DFT results

RPBE on rescaled rev-vdW-DF2 geometries predicts that interstitial B in the Mo(111) subsurface (1.9 B nm⁻², minimum-energy subsurface site no deeper than 2.15 Å) (remark: the same calculation in rev-vdW-DF2 missed its lab check on pure metals; a host atom moved far off its site) has an incorporation energy of B with μ_B = E(BH₃) − 3/2 E(H₂) (gas-phase molecules, negative when exothermic) of -0.06 eV and an energy difference ΔE with respect to B at the surface adsorption site of 0.81 eV.

BEEF-vdW on rescaled rev-vdW-DF2 geometries gives subsurface interstitial S under the Al/Co-terminated CoAl(110) surface (1.5 S atoms/nm², most stable site 2.15 to 4.3 Å deep) (remark: the same calculation in rev-vdW-DF2 missed its lab check on pure metals; magnetic, but relaxed without spin; metastable, as a structure with a displaced host atom lies lower) an absorption energy (S referenced to gas-phase H₂S − H₂, negative = exothermic) of 4.61 eV and an energy difference ΔE with respect to S at the surface adsorption site of 6.50 eV.

rev-vdW-DF2 predicts that interstitial P in the W(100) subsurface (areal phosphorus concentration 1.2 nm⁻², lowest-energy configuration with the atom 2.15–4.3 Å below the surface) (remark: this method missed its lab check on pure metals; metastable, as a structure with a displaced host atom lies over 1 eV lower) has an incorporation energy of P with μ_P = E(PH₃) − 3/2 E(H₂) (gas-phase molecules, negative when exothermic) of 4.69 eV and an energy difference ΔE with respect to P at the surface adsorption site of 8.16 eV.

RPBE on rescaled rev-vdW-DF2 geometries gives subsurface interstitial N under the Al/Rh-terminated RhAl(110) surface (1.3 N atoms/nm², most stable site up to 2.15 Å deep) (remark: the same calculation in rev-vdW-DF2 missed its lab check on pure metals) an incorporation energy of N with μ_N = E(NH₃) − 3/2 E(H₂) (gas-phase molecules, negative when exothermic) of 3.12 eV and an energy difference ΔE with respect to N at the surface adsorption site of 1.66 eV.